Computed values

compound	case	method	remark	result
HfO₂ (polar orthorhombic, Pca2_1) with Ce on 12.5% of cation sites, dopants filling adjacent cation planes in turn, the planes perpendicular to the orthorhombic c axis of the polar phase	stress-free, Hf28Ce4O64 cell, uniform polarization reversal through the tetragonal structure	DFT-LDA	the same calculation in r2SCAN+rVV10 missed its lab check; real films switch at far lower fields	E_c,int from the path's maximum slope, forward direction 11.1 MV/cm; theoretical intrinsic coercivity from the steepest slope of the polarization-reversal path, backward 11.1 MV/cm
Si–Si bond cleavage in the silicon cluster model SiH₂(SiH₃)-SiH₃ by HF with HCl in aqueous solution	3 further explicit waters, etchant at 1 mol/L, its parts already together, direct path with no adduct	ωB97M-V/SMD//B3LYP-D4	this method missed its lab check	activation free energy with respect to the isolated reactants at 25 °C (Si–Si scission with Si–F formation and 3 H transfers) 132.5 kJ mol⁻¹; product-complex free energy at 25 °C, referenced to the free reactants -62.4 kJ mol⁻¹
Sn substituting for Cu at the (101)[010] symmetric tilt grain boundary in θ-CuAl₂	4.34 solute atoms per nm²	r2SCAN + Landauer transport	this method missed its lab check on pure metals' clean boundaries; a lower structure of the clean boundary exists; the solute changed the boundary's structure; may not be converged	Δγ_GB (specific resistance change from the clean GB) 0.337 fΩ m²; specific resistance 1.01 fΩ m²; 1 − T̄ (T̄ = mean electron transmission probability) 49.6 %; Landauer conductance divided by cross-sectional area 0.4929 ×10¹⁵ S/m²
gas-phase reaction Al(CH3CH(CH2)CH3)I2 → Al(CH3CH(CH2)CH3)I + I	-	a collision-limit estimate on ωB97M(2)//PBE0-D3(BJ) with Lindemann falloff	not checked against measurements	lg(k_upper / s⁻¹) at 300 °C, 100 Pa of N₂ -14.7
the reaction CH2NH* → CHNH* + H* on Si/Ti-terminated Ti5Si3(0001)	-	r2SCAN+rVV10//rev-vdW-DF2	the same calculation in rev-vdW-DF2 missed its lab check; run without spin, with rev-vdW-DF2's change with spin added; the program warned about an electronic state	E_a from the adsorbed reactant 0.52 eV; apparent activation barrier, referenced to the gas-phase reactant -2.49 eV
wurtzite GaN with Zr on 18.8% of the cation sites and compensating vacancies on 6.25% of the cation sites	stress-free, one quasi-random Ga36Zr9N48 cell	GGA-PBEsol	not checked against measurements	open-circuit longitudinal sound velocity along the c axis 6.93 km/s
amorphous Al2O3 with 7.2 OH per nm²	reaction O-H* + HfCpCl3 → O-HfCl3* + CpH (HfCpCl3 = trichloro(cyclopentadienyl)hafnium), 1.11 nm² cell, gas at 10 Pa	transition-state theory on optB88-vdW//r2SCAN+rVV10	r2SCAN+rVV10 missed its lab check on sticking probabilities; a higher saddle may lie on the way; includes a surface proton's move; one patch of a glass that a learned potential made; other bonds change too; the slab has a lower form; with estimated vibrations	base-10 logarithm of the per-site net rate in s⁻¹ at 150 °C, assuming no competing reactions 0.4; base-10 logarithm of the per-site net rate in s⁻¹ at 250 °C, assuming no competing reactions 2.5; base-10 logarithm of the per-site net rate in s⁻¹ at 350 °C, assuming no competing reactions 2.9; base-10 logarithm of the per-site net rate in s⁻¹ at 450 °C, assuming no competing reactions 2.1
amorphous In-Ga-Zn oxide (In:Ga:Zn = 1:3:2)	O atom (bonded to 1 In and 2 Ga; 3.81 Å from the defect) at an O vacancy holding one H (charge +1; as H on metal; the missing O was bonded to 1 In, 1 Ga and 1 Zn; nearest metals Zn at 1.8 Å, In at 2.2 Å, Ga at 2.7 Å, Zn at 3.3 Å and Zn at 3.7 Å)	r²SCAN	not checked against measurements; a learned potential made the glass; without the cell's charged background, about 0.2 eV higher per unit of positive charge; with the core hole its sign may differ	O 1s binding energy shift without final-state effects, relative to the O average in the defect-free film -0.21 eV; O 1s BE shift (initial state only, same atom, defective minus pristine) -0.02 eV